Simulation summary

OH-terminated α-cristobalite SiO2(101) with 4.9 single Si-OH groups per nm², band of the C-C stretch of CH3 bonded to C (mixed with the rock of CH3 bonded to C; skeletal bend at C bonded to three C and N; the highest in wavenumber of 3 such; 4 modes per cell) at the reacting site after the step O-H* + Mo(NtBu)2(NMe2)2 → O-Mo(NtBu)2(NMe2)* + HNMe2, A_cell = 1.6 nm²
functional: PBEsol
remark: the product may have lower forms
mean length of the stretching bonds: 1.530 Å

Si(100)-(2×1), with one H on each dimer atom, band of the C-C stretch of CH bonded to two C (mixed with the bend of CH bonded to two C; 2 modes per cell) at the reacting site after the step Si-H* + Ir(acac)3 → Si-Ir(acac)2* + Hacac, 1.2 nm² cell
functional: r2SCAN+rVV10
remark: the product may have lower forms
mean length of the stretching bonds: 1.401 Å
Cartesian force constant between the bond's two atoms (along the bond): 28.0 eV/Å²
share of the named motion in the band: 47 %

β-Si3N4(0001) with 6.0 NH2/nm² and 6.0 NH/nm², band of the N-H stretch of weakly hydrogen-bonded NH bonded to Hf and Si (one mode per cell) at the reacting site after the step N-Hf(NH2)(NMe2)2* + NH3 → N-Hf(NH2)2(NMe2)* + HNMe2 (earlier: Hf(NMe2)4 binds at N-H and loses NMe2 as HNMe2, then NH3 replaces the grafted group's NMe2 with NH2, releasing HNMe2), A_cell = 1.5 nm²
functional: rev-vdW-DF2
remark: the product may have lower forms
mean length of the stretching bonds: 1.022 Å